Calculated properties

Mn4 Ru1 Zr5 [P4/mmm, No. 123] / SevenNet-0 (machine-learned potential) / stiffness matrix element C44 9.07 GPa / polycrystalline Poisson's ratio ν (Hill average) 0.451 / longitudinal wave velocity of the polycrystalline aggregate 4.956 km s⁻¹ / shear sound speed (polycrystalline) 1.484 km s⁻¹ / elastic-constant Debye temperature T_D 197.5 K
Ge1 Ru2 Sc1 Si1 [I4mm, No. 107] / SevenNet-0 (machine-learned potential) / stiffness matrix element C44 17.75 GPa / polycrystalline Poisson's ratio ν (Hill average) 0.406 / longitudinal wave velocity of the polycrystalline aggregate 5.262 km s⁻¹ / shear sound speed (polycrystalline) 2.095 km s⁻¹ / elastic-constant Debye temperature T_D 276.6 K
Cu3 Zr4 [I4/mmm, No. 139] / EAM (force field) / stiffness matrix element C44 58.59 GPa / polycrystalline Poisson's ratio ν (Hill average) 0.343 / longitudinal wave velocity of the polycrystalline aggregate 4.606 km s⁻¹ / shear sound speed (polycrystalline) 2.253 km s⁻¹ / elastic-constant Debye temperature T_D 291.1 K
Ag1 Cu2 In1 Ni2 [P3m1, No. 156] / SevenNet-0 (machine-learned potential) / stiffness matrix element C44 20.39 GPa / polycrystalline Poisson's ratio ν (Hill average) 0.425 / longitudinal wave velocity of the polycrystalline aggregate 4.083 km s⁻¹ / shear sound speed (polycrystalline) 1.472 km s⁻¹ / elastic-constant Debye temperature T_D 207.6 K
Cs1 Er1 S2 [P63/mmc, No. 194] / PET-OMat-S (machine-learned potential) (remark: not the ground state) / stiffness matrix element C44 21.45 GPa / polycrystalline Poisson's ratio ν (Hill average) 0.252 / longitudinal wave velocity of the polycrystalline aggregate 3.779 km s⁻¹ / shear sound speed (polycrystalline) 2.177 km s⁻¹ / elastic-constant Debye temperature T_D 234.9 K
CaRh3Ge2 [P6/mmm] / PBEsol / stiffness matrix element C44 87.59 GPa / polycrystalline Poisson's ratio ν (Hill average) 0.276 / longitudinal wave velocity of the polycrystalline aggregate 5.691 km s⁻¹ / shear sound speed (polycrystalline) 3.167 km s⁻¹ / elastic-constant Debye temperature T_D 410.2 K
Cd5 Mg2 Te7 [R3m, No. 160] / PET-MAD-S 1.6 (machine-learned potential) / stiffness matrix element C44 9.05 GPa / polycrystalline Poisson's ratio ν (Hill average) 0.371 / longitudinal wave velocity of the polycrystalline aggregate 3.146 km s⁻¹ / shear sound speed (polycrystalline) 1.426 km s⁻¹ / elastic-constant Debye temperature T_D 146.7 K
Ge2 Np1 Pt2 [I4/mmm, No. 139] / MACE-MPA-0 (machine-learned potential) (remark: not the ground state) / stiffness matrix element C44 38.89 GPa / polycrystalline Poisson's ratio ν (Hill average) 0.401 / longitudinal wave velocity of the polycrystalline aggregate 3.333 km s⁻¹ / shear sound speed (polycrystalline) 1.358 km s⁻¹ / elastic-constant Debye temperature T_D 172.8 K
Cd2Mg2SeTe3 [P3m1] / SevenNet-l3i5 (machine-learned potential) / stiffness matrix element C44 11.15 GPa / polycrystalline Poisson's ratio ν (Hill average) 0.345 / longitudinal wave velocity of the polycrystalline aggregate 3.376 km s⁻¹ / shear sound speed (polycrystalline) 1.641 km s⁻¹ / elastic-constant Debye temperature T_D 170.1 K
Hg2 S3 Te1 Zn2 [R3m, No. 160] / Stillinger-Weber (force field) / stiffness matrix element C44 19.18 GPa / polycrystalline Poisson's ratio ν (Hill average) 0.376 / longitudinal wave velocity of the polycrystalline aggregate 4.257 km s⁻¹ / shear sound speed (polycrystalline) 1.897 km s⁻¹ / elastic-constant Debye temperature T_D 220.9 K
Ir1 Rh3 [Pm-3m, No. 221] / SOGGA / stiffness matrix element C44 242.7 GPa / polycrystalline Poisson's ratio ν (Hill average) 0.249 / longitudinal wave velocity of the polycrystalline aggregate 6.245 km s⁻¹ / shear sound speed (polycrystalline) 3.609 km s⁻¹ / elastic-constant Debye temperature T_D 501.1 K
CaScSb2 [I4/mmm] / PET-OMAD-S (machine-learned potential) / stiffness matrix element C44 24.96 GPa / polycrystalline Poisson's ratio ν (Hill average) 0.238 / longitudinal wave velocity of the polycrystalline aggregate 3.808 km s⁻¹ / shear sound speed (polycrystalline) 2.233 km s⁻¹ / elastic-constant Debye temperature T_D 246.0 K
C2 Hf3 S2 Sc1 [P3m1, No. 156] / MACE-MPA-0 (machine-learned potential) / stiffness matrix element C44 102.7 GPa / polycrystalline Poisson's ratio ν (Hill average) 0.224 / longitudinal wave velocity of the polycrystalline aggregate 5.773 km s⁻¹ / shear sound speed (polycrystalline) 3.442 km s⁻¹ / elastic-constant Debye temperature T_D 460.2 K
Li1 Na1 O4 P1 Tl1 [I-4, No. 82] / MACE-MPA-0 (machine-learned potential) / stiffness matrix element C44 15.65 GPa / polycrystalline Poisson's ratio ν (Hill average) 0.347 / longitudinal wave velocity of the polycrystalline aggregate 3.964 km s⁻¹ / shear sound speed (polycrystalline) 1.918 km s⁻¹ / elastic-constant Debye temperature T_D 266.4 K
Cd4 Mn1 Rh2 [P4/mmm, No. 123] / SevenNet-l3i5 (machine-learned potential) / stiffness matrix element C44 40.81 GPa / highest Γ-point phonon frequency of the simulation cell 185.2 cm⁻¹ / polycrystalline Poisson's ratio ν (Hill average) 0.388 / longitudinal wave velocity of the polycrystalline aggregate 3.625 km s⁻¹ / shear sound speed (polycrystalline) 1.553 km s⁻¹ / elastic-constant Debye temperature T_D 195.6 K
Cu2 Pb4 V1 Zr1 [P4mm, No. 99] / PBEsol / stiffness matrix element C44 -6.04 GPa / maximum spin magnetic moment on a single atom 2.466 μB